{"compound": "initially bare GaN(10-10), after replacing 2 N by 3 O at 1.0 places per nm²", "system": "reaction 2 N(surface) + 3/2 O2(g) → 3 O(surface) + N2(g), 0.99 nm² cell", "method": "HSE06//r2SCAN+rVV10", "remark": "not checked against measurements", "average ΔE of reaction over the coverage range from zero to the present coverage [eV]": -8.43}
{"compound": "initially bare ZrN(100), after adsorbing 1.2 Br per nm²", "system": "reaction Br(g) → Br(surface), 0.84 nm² cell", "method": "rev-vdW-DF2//r2SCAN+rVV10", "remark": "not checked against measurements", "average ΔE of reaction over the coverage range from zero to the present coverage [eV]": -4.08}
{"compound": "initially clean monoclinic WO3(001) with 1.8 × 10¹⁴ O atoms per cm² replaced, each by 2 F atoms", "system": "reaction O(surface) + F2(g) → 2 F(surface) + 1/2 O2(g), in-plane supercell area: 1.08 nm2", "method": "rev-vdW-DF2//r2SCAN+rVV10", "remark": "not checked against measurements", "average ΔE of reaction over the coverage range from zero to the present coverage [eV]": -3.70}
{"compound": "initially bare Rh(111), after adsorbing 1.3 S per nm²", "system": "reaction 1/2 S2(g) → S(surface), 0.75 nm² cell", "method": "r2SCAN+rVV10", "remark": "this method missed its lab check; r2SCAN+rVV10's magnetism here may be an artefact", "average ΔE of reaction over the coverage range from zero to the present coverage [eV]": -3.33}
{"compound": "initially bare 4H-SiC(11-20), after adsorbing 11.2 F per nm²", "system": "reaction F(g) → F(surface), 1.07 nm² cell", "method": "rev-vdW-DF2//r2SCAN+rVV10", "remark": "r2SCAN+rVV10 missed its lab check on metals; a rebuilt layer, which a real surface needn't reach", "average ΔE of reaction over the coverage range from zero to the present coverage [eV]": -5.55}
{"compound": "hydroxylated α-Al2O3(0001) at 15.3 bridging OH per 100 Å², after replacing 10.2 OH per 100 Å² by Br", "system": "reaction OH(surface) + HBr(g) → Br(surface) + H2O(g), in-plane supercell area: 1.37 nm2", "method": "r2SCAN+rVV10", "remark": "not checked against measurements; a rebuilt layer, which a real surface needn't reach", "average ΔE of reaction over the coverage range from zero to the present coverage [eV]": 0.49, "mean reaction energy between 5.1 nm⁻² and this coverage [eV]": 0.53}
{"compound": "InP(110) + 1.4 N/nm² (adsorbed on the bare surface)", "system": "reaction N(g) → N(surface), in-plane supercell area: 1.47 nm2", "method": "RPBE//r2SCAN+rVV10", "remark": "r2SCAN+rVV10 missed its lab check on metals; a rebuilt layer, which a real surface needn't reach; this coverage is unstable against its neighbours, or a lower structure was missed", "average ΔE of reaction over the coverage range from zero to the present coverage [eV]": -4.08}
{"compound": "hexagonal La2O3(0001), originally bare, after O-to-F substitution of 5.8 O per nm² at 2 F per replaced O", "system": "reaction O(surface) + 2 HF(g) → 2 F(surface) + H2O(g), in-plane supercell area: 1.20 nm2", "method": "r2SCAN+rVV10", "remark": "not checked against measurements; a rebuilt layer, which a real surface needn't reach; the slab may be too thin", "average ΔE of reaction over the coverage range from zero to the present coverage [eV]": -3.40, "mean reaction energy between 3.3 nm⁻² and this coverage [eV]": -3.70}
{"compound": "F-covered Ag(100) at a coverage of 3.0 F atoms/nm², starting from the clean surface", "system": "reaction HF(g) → F(surface) + 1/2 H2(g), in-plane supercell area: 1.33 nm2", "method": "r2SCAN+rVV10", "remark": "this method missed its lab check", "average ΔE of reaction over the coverage range from zero to the present coverage [eV]": -0.23}
{"compound": "rearranged form of amorphous Si3N4 with F and NH, after adsorbing 6.9 HF per nm²", "system": "reaction HF(g) → HF(surface, split or whole), 1.16 nm² cell", "method": "rev-vdW-DF2//r2SCAN+rVV10", "remark": "not checked against measurements; a rebuilt layer, which a real surface needn't reach; its edge-sharing tetrahedra may be unusually reactive; one patch of a glass that a learned potential made", "average ΔE of reaction over the coverage range from zero to the present coverage [eV]": -1.72, "mean reaction energy between 5.2 nm⁻² and this coverage [eV]": -1.38}
{"compound": "fluorinated bixbyite Y2O3(111), with 3.1 bridging F per nm², after adsorbing 4.1 HF per nm²", "system": "reaction HF(g) → HF(surface, split or whole), 1.94 nm² cell", "method": "HSE06//r2SCAN+rVV10", "remark": "not checked against measurements; a rebuilt layer, which a real surface needn't reach", "average ΔE of reaction over the coverage range from zero to the present coverage [eV]": -2.05, "mean reaction energy between 3.1 nm⁻² and this coverage [eV]": -1.83}
{"compound": "initially bare Mo(100), after adsorbing 10.1 Br per nm²", "system": "reaction 1/2 Br2(g) → Br(surface), 0.79 nm² cell", "method": "rev-vdW-DF2//r2SCAN+rVV10", "remark": "r2SCAN+rVV10 missed its lab check; r2SCAN+rVV10's magnetism here may be an artefact", "average ΔE of reaction over the coverage range from zero to the present coverage [eV]": -2.42, "mean reaction energy between 7.6 nm⁻² and this coverage [eV]": -1.38}
{"compound": "initially bare diamond(100), with symmetric dimers (2×1), after adsorbing 4.0 Cl per nm²", "system": "reaction Cl(g) → Cl(surface), 1.01 nm² cell", "method": "r2SCAN+rVV10", "remark": "this method missed its lab check on metals; r2SCAN+rVV10's magnetism here may be an artefact", "average ΔE of reaction over the coverage range from zero to the present coverage [eV]": -3.59}
{"compound": "initially bare Ge(100), with buckled dimers (p(2×2)), after adsorbing 12.5 I per nm²", "system": "reaction I(g) → I(surface), 1.28 nm² cell", "method": "rev-vdW-DF2//r2SCAN+rVV10", "remark": "r2SCAN+rVV10 missed its lab check on metals; a lower structure may exist; a rebuilt layer, which a real surface needn't reach", "average ΔE of reaction over the coverage range from zero to the present coverage [eV]": -2.09}
{"compound": "bare buckled-dimer Si(100), p(2×2) cell, following iodine adsorption to 13.5 × 10¹⁴ cm⁻²", "system": "reaction 1/2 I2(g) → I(surface), in-plane supercell area: 1.18 nm2", "method": "RPBE//r2SCAN+rVV10", "remark": "r2SCAN+rVV10 missed its lab check on metals; a rebuilt layer, which a real surface needn't reach", "average ΔE of reaction over the coverage range from zero to the present coverage [eV]": -0.48, "mean reaction energy between 10.2 nm⁻² and this coverage [eV]": 0.32}
{"compound": "Cl-covered Pd(100) at a coverage of 13.2 Cl atoms/nm², starting from the clean surface", "system": "reaction Cl(g) → Cl(surface), in-plane supercell area: 1.21 nm2", "method": "RPBE//r2SCAN+rVV10", "remark": "r2SCAN+rVV10 missed its lab check; a rebuilt layer, which a real surface needn't reach; its electronic state is in doubt; r2SCAN+rVV10's magnetism here may be an artefact", "average ΔE of reaction over the coverage range from zero to the present coverage [eV]": -2.09}
{"compound": "restructured, hydroxylated tetragonal-phase SrTiO3(001) slab, SrO-terminated, with OH bridging pairs of Sr and lattice OH, 6.6 OH per square nanometre swapped for Cl", "system": "reaction OH(surface) + 1/2 Cl2(g) → Cl(surface) + 1/2 O2(g) + 1/2 H2(g), in-plane supercell area: 1.21 nm2", "method": "r2SCAN+rVV10", "remark": "not checked against measurements; a rebuilt layer, which a real surface needn't reach", "average ΔE of reaction over the coverage range from zero to the present coverage [eV]": 0.82}
{"compound": "rearranged OH-terminated amorphous SiO2 after adsorption of 0.7 HCl/nm²", "system": "reaction HCl(g) → HCl(surface, split or whole), in-plane supercell area: 1.45 nm2", "method": "RPA@PBEsol//r2SCAN+rVV10", "remark": "not checked against measurements; a rebuilt layer, which a real surface needn't reach; one patch of a glass that a learned potential made", "average ΔE of reaction over the coverage range from zero to the present coverage [eV]": -0.53}
{"compound": "rearranged form of bare C54-TiSi2(001), after adsorbing 15.3 F per nm²", "system": "reaction 1/2 F2(g) → F(surface), in-plane supercell area: 1.57 nm2", "method": "rev-vdW-DF2//r2SCAN+rVV10", "remark": "not checked against measurements; a rebuilt layer, which a real surface needn't reach", "average ΔE of reaction over the coverage range from zero to the present coverage [eV]": -4.14, "mean reaction energy between 11.5 nm⁻² and this coverage [eV]": -4.07}
{"compound": "rearranged form of amorphous InGaZnO4 with OH, after adsorbing 5.2 HCl per nm²", "system": "reaction HCl(g) → HCl(surface, split or whole), 1.16 nm² cell", "method": "r2SCAN+rVV10", "remark": "not checked against measurements; a rebuilt layer, which a real surface needn't reach; one patch of a glass that a learned potential made", "average ΔE of reaction over the coverage range from zero to the present coverage [eV]": -1.59, "mean reaction energy between 3.4 nm⁻² and this coverage [eV]": -1.36}
{"compound": "Si0.5Ge0.5(100)-(2×1), one H per dimer atom, with 4.9 HCl nm⁻² adsorbed", "system": "reaction HCl(g) → HCl(surface, split or whole), in-plane supercell area: 1.23 nm2", "method": "r2SCAN+rVV10", "remark": "this method missed its lab check on metals; a rebuilt layer, which a real surface needn't reach; one random arrangement of the alloy", "average ΔE of reaction over the coverage range from zero to the present coverage [eV]": -0.92, "mean reaction energy between 3.3 nm⁻² and this coverage [eV]": -0.92}
{"compound": "initially bare NiSi(010), in the setting Pnma, whose b is the shortest axis, after adsorbing 14.2 O per nm²", "system": "reaction H2O(g) → O(surface) + H2(g), 1.13 nm² cell", "method": "r2SCAN+rVV10", "remark": "not checked against measurements; a rebuilt layer, which a real surface needn't reach; the starting surface has a lower form", "average ΔE of reaction over the coverage range from zero to the present coverage [eV]": -1.64}
{"compound": "N-covered Ru(10-10) at a coverage of 17.4 N atoms/nm², starting from the clean surface", "system": "reaction NH3(g) → N(surface) + 3/2 H2(g), in-plane supercell area: 0.92 nm2", "method": "RPBE//r2SCAN+rVV10", "remark": "r2SCAN+rVV10 missed its lab check; a rebuilt layer, which a real surface needn't reach; r2SCAN+rVV10's magnetism here may be an artefact", "average ΔE of reaction over the coverage range from zero to the present coverage [eV]": 1.10}
{"compound": "AlN(0001), with three F for every four top Al atoms, after replacing 2.0 N per nm² by 3 F each", "system": "reaction N(surface) + 3 HF(g) → 3 F(surface) + NH3(g), 1.00 nm² cell", "method": "RPBE//r2SCAN+rVV10", "remark": "not checked against measurements; a rebuilt layer, which a real surface needn't reach; the polar slab has an unscreened field", "average ΔE of reaction over the coverage range from zero to the present coverage [eV]": -3.53, "mean reaction energy between 1.0 nm⁻² and this coverage [eV]": -3.87}